clean Pt(111), reaction AlHMe2 → AlMe2* + H* (dissociative adsorption), periodic surface cell, 1.07 nm² | r²SCAN+rVV10 (remark: this method missed its lab check on barriers; a lower path may exist; no saddle was found) | activation barrier (from the start of the path) 0.00 eV
α-cristobalite SiO2(101) with 4.9 single silanols per nm², reaction O-H* + Ti(C5Me5)(OMe)3 → O-Ti(C5Me5)(OMe)2* + MeOH (first ligand exchange), 1.63 nm² cell | HSE06-D3(BJ)//r²SCAN+rVV10 (remark: r2SCAN+rVV10 missed its lab check on barriers) | activation barrier (from the adsorbed state) 0.39 eV | transition-state energy (relative to the separated reactants) -0.95 eV | reverse barrier (from the adsorbed products) 0.64 eV | overall barrier (largest rise from any state to a later one, desorption included) 0.39 eV
α-AlF3(01-12) decorated with a single added AlF3 unit, ligand transfer F* + TiCl4 → Cl* + TiFCl3, which hands Cl to the added Al atom (originally bonded to 5 F; already with 2 Cl in place of as many F), 1.92 nm^2 surface supercell | r²SCAN+rVV10 (remark: this method missed its lab check on barriers; a higher saddle may lie on the way; a lower path may exist; other bonds change too; the barrier may be largely the molecule's release from another site) | activation barrier (from the adsorbed state) 0.87 eV | transition-state energy (relative to the separated reactants) -0.81 eV | reverse barrier (from the adsorbed products) 0.42 eV
β-Si3N4(0001) with 6.0 NH2 and 6.0 NH per nm², reaction N-H* + Cu(hfac)2 → N-Cu(hfac)* + Hhfac (first ligand exchange), 1.50 nm² cell | RPBE//r²SCAN+rVV10 (remark: r2SCAN+rVV10 missed its lab check on barriers) | activation barrier (from the adsorbed state) 1.39 eV | transition-state energy (relative to the separated reactants) 1.73 eV | reverse barrier (from the adsorbed products) 0.49 eV
Ge(001)-(2×1), bare except at the reaction site, reaction CH3* + H* → CH4(g) (recombinative desorption) at neighbouring atoms of two dimers in one row (Ge-CH3 and Sn-H), periodic surface cell, 2.56 nm² | HSE06-D3(BJ)//r²SCAN+rVV10 (remark: r2SCAN+rVV10 missed its lab check on barriers) | activation barrier 2.56 eV | reverse barrier (from the adsorbed products) 2.26 eV
hydroxylated bixbyite Y2O3(111) with 3.1×10¹⁴ cm⁻² bridging OH groups, reaction O-H* + SiH3(NiPr2) → O-SiH3* + HNiPr2 (first ligand exchange), periodic surface cell, 1.94 nm² | ωB97M-V//r²SCAN+rVV10 (remark: r2SCAN+rVV10 missed its lab check on barriers; a higher saddle may lie on the way) | activation barrier (from the adsorbed state) 1.10 eV | transition-state energy (relative to the separated reactants) -0.26 eV | reverse barrier (from the adsorbed products) 0.67 eV
clean InP(110), reaction GaCl3(g) → GaCl2* + Cl* (dissociative adsorption; GaCl2 goes to the P atom and Cl to the In atom) at two bonded surface atoms (bare In and bare P), 1.47 nm² cell | rev-vdW-DF2//r²SCAN+rVV10 (remark: r2SCAN+rVV10 missed its lab check on barriers) | activation barrier (from the adsorbed state) 0.78 eV | transition-state energy (relative to the separated reactants) -1.47 eV | reverse barrier 0.23 eV
hydroxylated monoclinic ZrO2(-111), with 2.3 terminal OH, 2.3 bridging OH and 2.3 H2O per nm², etch step *Zr + *OH + HF(g) + NH3(g) → *Zr-F + H2O(g) + NH3(g) (HF turning OH into H2O, with NH3 as the proton's relay), 1.33 nm² cell | RPBE//r²SCAN+rVV10 (remark: not checked against measurements; a higher saddle may lie on the way; the saddle covers only a later part of the step) | activation barrier (from the start of the path) 0.02 eV | transition-state energy (relative to the separated reactants) -1.08 eV